Computed values

compound & space group & system & functional & result \\
\hline
Ta2Nb2V2C5N & Pm & -1% biaxial strain in the (001) plane & PBEsol & longest distance from Nb to its first shell of neighbours 2.172 Å; strain normal to the (001) plane 1.400 % \\
orthorhombic NbTi$_3$Si$_4$ & Pmmm & (001) in-plane biaxial strain of +1.5% & PBEsol & longest distance from Nb to its first shell of neighbours 2.881 Å; strain normal to the (001) plane -1.497 % \\
Nb4AsP3 & C2 & +2.4% biaxial strain in the (001) plane & r2SCAN & longest distance from Nb to its first shell of neighbours 2.645 Å; strain normal to the (001) plane -1.003 % \\
monoclinic ordered Ta$_{0.25}$Nb$_{0.75}$P & C2 & (010) in-plane biaxial strain of -1.5% & PBEsol & longest distance from Nb to its first shell of neighbours 2.509 Å; strain normal to the (010) plane 1.517 % \\
monoclinic Nb$_2$W$_5$ & C2/m & (010) in-plane biaxial strain of -0.5% & PBEsol & longest distance from Nb to its first shell of neighbours 2.769 Å; strain normal to the (010) plane 0.464 % \\
TaNb3Se6 & Pm & +2% biaxial strain in the (001) plane & PBEsol & longest distance from Nb to its first shell of neighbours 2.988 Å; strain normal to the (001) plane -1.527 % \\
Ta3NbWMo3 & Cmm2 & - & PBE & longest distance from Nb to its first shell of neighbours 2.825 Å \\
orthorhombic NbWO$_5$ & Amm2 & (001) in-plane biaxial strain of -1.2% & PBEsol & longest distance from Nb to its first shell of neighbours 1.987 Å; strain normal to the (001) plane 1.056 % \\
orthorhombic Nb$_2$MoReS$_8$ & Pmm2 & under uniaxial strain of -1.6% in the [100] direction & PBE+D3(BJ) & longest distance from Nb to its first shell of neighbours 2.450 Å; mean transverse strain 0.265 % \\
orthorhombic NbW$_2$ & Fmmm & (001) in-plane biaxial strain of +1.6% & PBE & longest distance from Nb to its first shell of neighbours 2.829 Å; strain normal to the (001) plane -1.517 % \\
monoclinic Ta$_3$Nb$_3$C$_4$N$_2$ & Pm & under uniaxial strain of +3% in the [001] direction & PBE & longest distance from Nb to its first shell of neighbours 2.220 Å; mean transverse strain -0.861 % \\
HfTi2NbN4 & Pmm2 & at 6 GPa & PBE & longest distance from Nb to its first shell of neighbours 2.258 Å; change in volume -2.083 % \\
orthorhombic ordered NbAs$_{0.5}$P$_{0.5}$ & Imm2 & under uniaxial strain of -1.5% in the [010] direction & PBEsol & longest distance from Nb to its first shell of neighbours 2.597 Å; mean transverse strain 0.567 % \\
orthorhombic Nb$_3$B$_4$ & Immm & - & PBE & longest distance from Nb to its first shell of neighbours 2.580 Å \\
monoclinic NbTi$_3$O$_8$ & C2/m & (001) in-plane biaxial strain of -0.75% & PBE & longest distance from Nb to its first shell of neighbours 2.020 Å; strain normal to the (001) plane 0.908 % \\
orthorhombic NbW & Cmmm & - & PBE & longest distance from Nb to its first shell of neighbours 2.812 Å \\
Ti2NbVN4 & C2/m & +1.6% biaxial strain in the (100) plane & r2SCAN & longest distance from Nb to its first shell of neighbours 2.176 Å; strain normal to the (100) plane -1.298 % \\
orthorhombic ordered Ta$_{0.5}$Nb$_{0.5}$N & Imm2 & (001) in-plane biaxial strain of -1.5% & PBEsol & longest distance from Nb to its first shell of neighbours 2.249 Å; strain normal to the (001) plane 0.721 % \\
orthorhombic NbMo & Cmmm & (001) in-plane biaxial strain of -2% & LDA & longest distance from Nb to its first shell of neighbours 2.759 Å; strain normal to the (001) plane 2.084 % \\
TaNbCN & Cm & at 6 GPa & PBE & longest distance from Nb to its first shell of neighbours 2.255 Å; change in volume -1.907 % \\
monoclinic Li$_2$TaNbO$_6$ & C2 & (001) in-plane biaxial strain of -4.5% & PBE & longest distance from Nb to its first shell of neighbours 2.010 Å \\
NbVO4 & Pmn21 & +2.25% uniaxial strain along [010] & PBEsol & longest distance from Nb to its first shell of neighbours 2.174 Å; mean transverse strain -0.884 % \\
monoclinic HfZrNb$_2$O$_8$ & P2/m & under uniaxial strain of +0.8% in the [001] direction & PBE & longest distance from Nb to its first shell of neighbours 2.182 Å; mean transverse strain -0.305 % \\
AlNbO4 & Cmmm & +1% biaxial strain in the (001) plane & PBE & longest distance from Nb to its first shell of neighbours 2.000 Å; strain normal to the (001) plane -0.491 % \\
TaNbW2S8 & Pmm2 & +1.5% biaxial strain in the (010) plane & PBE+D3(BJ) & longest distance from Nb to its first shell of neighbours 2.480 Å; strain normal to the (010) plane -0.296 % \\
TiNb2CN2 & Imm2 & +1.5% uniaxial strain along [001] & PBEsol & longest distance from Nb to its first shell of neighbours 2.235 Å; mean transverse strain -0.405 % \\
monoclinic ZrNb$_7$ & P2/m & (100) in-plane biaxial strain of -0.75% & PBEsol & longest distance from Nb to its first shell of neighbours 3.351 Å; strain normal to the (100) plane 1.088 % \\
orthorhombic NbW$_3$Se$_8$ & Pmm2 & - & PBE+D3(BJ) & longest distance from Nb to its first shell of neighbours 2.583 Å \\
monoclinic Nb$_3$WO$_8$ & P2/m & (001) in-plane biaxial strain of -2% & r2SCAN & longest distance from Nb to its first shell of neighbours 2.077 Å; strain normal to the (001) plane 2.172 % \\
monoclinic TaNb$_3$C$_2$N$_2$ & C2/m & (100) in-plane biaxial strain of +1.5% & PBE & longest distance from Nb to its first shell of neighbours 2.295 Å; strain normal to the (100) plane -1.247 % \\
Ta4NbN5 & Amm2 & -2% biaxial strain in the (001) plane & PBEsol & longest distance from Nb to its first shell of neighbours 2.225 Å; strain normal to the (001) plane 1.162 % \\
Ta3NbC4 & Cmmm & +3% uniaxial strain along [001] & PBE & longest distance from Nb to its first shell of neighbours 2.272 Å; mean transverse strain -0.713 % \\